Calculations on an inhibitor layer of bis(dimethylamino)dimethylsilane (bound by SiMe2(NMe2)2 → SiC4H12N* + C2H6N*) on bare cubic TaN(100), distorted (1.54 nm² cell, 0.6 molecules per nm²) with r2SCAN+rVV10 (remark: its electronic state is in doubt) yield a mean d(Si-N) of the bonds to the surface of 1.73 angstrom, a mean d(N-Ta) of the bonds to the surface of 2.40 angstrom, a mean Bader charge of the largest adsorbed fragment of a molecule of 0.78 e and an inhibitor-induced change in the dipole moment of the cell, relative to the uninhibited surface, positive if its positive end points away from the surface of 0.69 e Å. With optB88-vdW//r2SCAN+rVV10, we obtain for the reaction [C2H5O]* + Ru(EtCp)2 → EtCp* + [C2H5O]Ru(EtCp) (Ru(EtCp)2 = bis(ethylcyclopentadienyl)ruthenium) at a full inhibitor layer of ethanol (bound by EtOH + OH* → C2H5O* + H2O; 3.4 per nm²), less one molecule per cell, on amorphous MoO3 with 4.1 OH per nm² (a model of molybdenum's native oxide) (1.46 nm² cell) (remark: not checked against measurements; one patch of a glass that a learned potential made) a reaction energy between isolated reactants and isolated products of 2.06 eV. Calculations on the reaction ZrCp(NMe2)3 → Zr(C5H5)(NMe2)2* + NMe2* (ZrCp(NMe2)3 = (cyclopentadienyl)tris(dimethylamido)zirconium) at a full inhibitor layer of aniline (bound by aniline → C6H6N* + ½ H2; 4.5 per nm²) on bare TiN(100) (1.78 nm² cell, gas at 10 Pa) with transition-state theory on r2SCAN+rVV10 (remark: not checked against measurements; from a constrained structure, not a true saddle; its electronic state is in doubt; the final products' energy is unknown; the inhibitors move aside, over an unknown barrier; with estimated vibrations) yield a log10(r_net / s⁻¹) per site at 150 °C, competing reactions neglected of -57.8, a log10(r_net / s⁻¹) per site at 250 °C, competing reactions neglected of -48.1 and a log10(r_net / s⁻¹) per site at 350 °C, competing reactions neglected of -41.5. Calculations on the reaction N-H* + Hf(NMe2)4 → N-Hf(NMe2)3* + HNMe2 (Hf(NMe2)4 = tetrakis(dimethylamido)hafnium) at a full inhibitor layer of (3-aminopropyl)triethoxysilane (bound by APTES → SiC9H22NO3* + H*; 1.7 per nm²), less one molecule per cell, on amorphous Si3N4 with 4.3 NH2 and 4.3 NH per nm² (1.16 nm² cell, gas at 10 Pa) with transition-state theory on ωB97M-V//r2SCAN+rVV10 (remark: not checked against measurements; its edge-sharing tetrahedra may be unusually reactive; one patch of a glass that a learned potential made; the slab has a lower form; with estimated vibrations) yield a kB T² d ln k/dT for the reaction from the adsorbed state at 250 °C of 0.43 eV, a log10 of the surface reaction rate constant relative to the adsorbed state, k in s⁻¹, T = 250 °C of 8.9, a log10(k_rev/s⁻¹) at 250 °C of 9.9 and a log10 of the probability of reaction per gas-surface collision at 250 °C of -4.1. Calculations on tricarbonyl(trimethylenemethane)ruthenium adsorbed on a full inhibitor layer of 1,2-ethanedithiol (bound by ethanedithiol → C2H5S2* + ½ H2; 3.2 per nm²) on Ru(0001) (clean surface) (1.57 nm² cell) with optB88-vdW//r2SCAN+rVV10 (remark: not checked against measurements) yield an E_ads of the molecule (negative = bound) of -0.52 eV. With optB88-vdW//r2SCAN+rVV10, we obtain for bis(acetylacetonato)dicarbonylruthenium adsorbed on Si(100)-(2×1):H with one H per dimer atom (2.36 nm² cell) (remark: not checked against measurements) an E_ads of the molecule (negative = bound) of -0.78 eV. With transition-state theory on rev-vdW-DF2//r2SCAN+rVV10, we obtain for the reaction Si2H6 → SiH3* + SiH3* on OH-terminated amorphous HfO2 (6.7 OH nm⁻²) (1.19 nm² cell, gas at 10 Pa) (remark: this method missed its lab check on sticking probabilities; one patch of a glass that a learned potential made; other bonds change too; with estimated vibrations) a log10 of the surface reaction rate constant relative to the adsorbed state, k in s⁻¹, T = 250 °C of 3.3. With r2SCAN+rVV10, we obtain for HfCl4 adsorbed on a full inhibitor layer of aniline (bound by aniline → C6H6N* + ½ H2; 3.9 per nm²), less one molecule per cell, on Mo(110) surface covered by half a monolayer of oxygen on triply coordinated sites in a (2×1) pattern (1.82 nm² cell) (remark: not checked against measurements; it binds more strongly between the inhibitors) an E_ads of the molecule (negative = bound) of -0.67 eV. Calculations on a full inhibitor layer of butanethiol (bound by BuSH → C4H9S* + ½ H2) on Cu(100) (clean surface) (1.01 nm² cell, 5.9 molecules per nm²) with optB88-vdW//r2SCAN+rVV10 (remark: r2SCAN+rVV10 missed its lab check on layers' densities and losses) yield an average reaction energy per molecule of -1.60 eV. With r2SCAN+rVV10, we obtain for Mo(CO)6 adsorbed on a full inhibitor layer of (dimethylamino)dimethyl(octyl)silane (bound by SiMe2(nOct)(NMe2) → SiC11H26N* + CH3*; 1.3 per nm²) on bare W(110) (1.48 nm² cell) (remark: not checked against measurements; it binds more strongly between the inhibitors) an E_ads of the molecule (negative = bound) of -0.67 eV. Calculations on the reaction [C7H5O2]* + MoCl5 → Cl* + [C7H5O2]MoCl4* at a full inhibitor layer of benzoic acid (bound by PhCOOH + OH* → C7H5O2* + H2O; 4.5 per nm²) on OH-terminated amorphous Al2O3 (7.2 OH nm⁻²) (1.11 nm² cell, gas at 10 Pa) with transition-state theory on rev-vdW-DF2//r2SCAN+rVV10 (remark: not checked against measurements; from a constrained structure, not a true saddle; one patch of a glass that a learned potential made; the slab has a lower form; with estimated vibrations) yield a kB T² d ln k/dT for the reaction from the adsorbed state at 400 °C of 4.03 eV, a log10 of the surface reaction rate constant relative to the adsorbed state, k in s⁻¹, T = 400 °C of -19.8 and a log10 of the probability of reaction per gas-surface collision at 400 °C of -33.8. With RPBE//r2SCAN+rVV10, we obtain for the reaction SiMe3(NMe2) → C5H14NSi* + H* (by C-H scission; SiMe3(NMe2) = (dimethylamino)trimethylsilane) on Rh(111) (clean surface) (0.99 nm² cell) (remark: not checked against measurements; its electronic state is in doubt; r2SCAN+rVV10's magnetism here may be an artefact) a reaction energy from the separated reactants to the adsorbed products, with the surface annealed of 0.59 eV. Calculations on the reaction [C2H3O2]* + MoCl5 → Cl* + [C2H3O2]MoCl4 at a full inhibitor layer of acetic acid (bound by AcOH + OH* → C2H3O2* + H2O; 3.4 per nm²), less one molecule per cell, on OH-terminated a-WO3 (4.1 OH/nm²) as a model for tungsten native oxide (1.46 nm² cell, gas at 10 Pa) with transition-state theory on rev-vdW-DF2//r2SCAN+rVV10 (remark: not checked against measurements; from a constrained structure, not a true saddle; one patch of a glass that a learned potential made; with estimated vibrations) yield a log10(r_net / s⁻¹) per site at 250 °C, competing reactions neglected of -4.3, a log10(r_net / s⁻¹) per site at 400 °C, competing reactions neglected of -3.5 and a log10(r_net / s⁻¹) per site at 550 °C, competing reactions neglected of -2.9. Calculations on the reaction O-[C3H9Si]* + SiH2I2 → O-SiH2I* + [C3H9Si]I at a full inhibitor layer of (dimethylamino)trimethylsilane (bound by SiMe3(NMe2) + H* → SiC3H9* + C2H7N; 2.8 per nm²), less one molecule per cell, on OH-terminated amorphous SiO2 (4.1 OH nm⁻²) (1.45 nm² cell, gas at 10 Pa) with transition-state theory on ωB97M-V//r2SCAN+rVV10 (remark: not checked against measurements; one patch of a glass that a learned potential made; the slab has a lower form; with estimated vibrations) yield a log10 of the surface reaction rate constant relative to the adsorbed state, k in s⁻¹, T = 400 °C of -5.1. With optB88-vdW//r2SCAN+rVV10, we obtain for the reaction [C5H4N]* + Hf(NMe2)4 → NMe2* + [C5H4N]Hf(NMe2)3* (Hf(NMe2)4 = tetrakis(dimethylamido)hafnium) at a full inhibitor layer of pyridine (bound by pyridine → C5H4N* + ½ H2; 4.2 per nm²) on Pt(111) (clean surface) (1.67 nm² cell) (remark: not checked against measurements; from a constrained structure, not a true saddle) a transition-state level, with the zero of energy at the separated reactants of 2.79 eV and a surface reaction barrier starting from the adsorbed state of 3.66 eV. With optB88-vdW//r2SCAN+rVV10, we obtain for H2 adsorbed on Cu2O(100) with 5.6 bridging OH per nm² (a model of copper's native oxide), carrying the product of Ru(chd)(CO)3 → Ru(chd)(CO)2* + CO (1.43 nm² cell) (remark: not checked against measurements) an E_ads of the molecule (negative = bound) of -0.11 eV. Calculations on the reaction [C4H12NSi]* + Ru(EtCp)2 → EtCp* + [C4H12NSi]Ru(EtCp)* (Ru(EtCp)2 = bis(ethylcyclopentadienyl)ruthenium) at a full inhibitor layer of bis(dimethylamino)dimethylsilane (bound by SiMe2(NMe2)2 + H* → SiC4H12N* + C2H7N; 1.9 per nm²), less one molecule per cell, on disordered RuO2 on Ru(0001) with an OH density of 3.8 nm⁻² (ruthenium native-oxide model) (1.57 nm² cell, gas at 10 Pa) with transition-state theory on r2SCAN+rVV10 (remark: not checked against measurements; a structure isn't fully relaxed; from a constrained structure, not a true saddle; its electronic state is in doubt; one patch of a glass that a learned potential made; the final products' energy is unknown; with estimated vibrations) yield a log10(r_net / s⁻¹) per site at 150 °C, competing reactions neglected of -51.2, a log10(r_net / s⁻¹) per site at 250 °C, competing reactions neglected of -41.6 and a log10(r_net / s⁻¹) per site at 350 °C, competing reactions neglected of -35.0. With r2SCAN+rVV10, we obtain for the reaction PH2(tBu) → PH2* + tBu* (PH2(tBu) = (tert-butyl)phosphine) on Ge(100)-(2×1):H with one H per dimer atom (1.28 nm² cell) a r(P–Ge) for the bond formed, product structure of 2.34 angstrom and a r(C–Ge) for the bond formed, product structure of 2.04 angstrom. Calculations on bis(ethylcyclopentadienyl)ruthenium adsorbed on a full inhibitor layer of (dimethylamino)trimethylsilane (bound by SiMe3(NMe2) + H* → SiC3H9* + C2H7N; 3.3 per nm²), less one molecule per cell, on Si0.5Ge0.5(100):OH,H with OH on Si and H on Ge in each dimer, alternating sides along the row (1.22 nm² cell, gas at 10 Pa) with transition-state theory on r2SCAN+rVV10 (remark: not checked against measurements; one random arrangement of the alloy; with estimated vibrations) yield a log10 of the equilibrium fractional coverage by the intact molecule at 250 °C, ignoring reactions of -6.3. With transition-state theory on r2SCAN+rVV10, we obtain for the reaction [C4H10O3P]H* + Hf(NMe2)4 → [C4H10O3P]Hf(NMe2)3* + HNMe2 (Hf(NMe2)4 = tetrakis(dimethylamido)hafnium) at a full inhibitor layer of butylphosphonic acid (bound by BuPO3H2 + OH* → PC4H10O3* + H2O; 4.5 per nm²), less one molecule per cell, on hydroxylated m-ZrO2(-111) with 4.5 bridging OH/nm² (1.33 nm² cell, gas at 10 Pa) (remark: not checked against measurements; the reference layer relaxed to a lower form; the top may be a constrained point on the way into the layer; with estimated vibrations) a kB T² d ln k/dT for the reaction from the adsorbed state at 250 °C of 0.05 eV, a log10(A / s⁻¹) for the reaction from the adsorbed state at 250 °C of 11.1, a log10 of the surface reaction rate constant relative to the adsorbed state, k in s⁻¹, T = 250 °C of 10.6 and a log10 of the probability of reaction per gas-surface collision at 250 °C of -1.6.